{"compound": "orthorhombic Al2Se3", "space_group": "Pna21, #33", "system": "+1.6% uniaxial strain along [100], other dimensions held", "method": "HSE", "calculated minimum direct energy gap [eV]": 1.757, "expt.": "unstrained Al2Se3 (wurtzite, P63mc): band gap = 3.1 eV (298 K)"}
{"compound": "monoclinic ZnHgCd2S4", "space_group": "Pm, #6", "system": "+3% biaxial strain in the (001) plane, other dimensions held", "method": "HSE06@PBE", "calculated minimum direct energy gap [eV]": 1.539}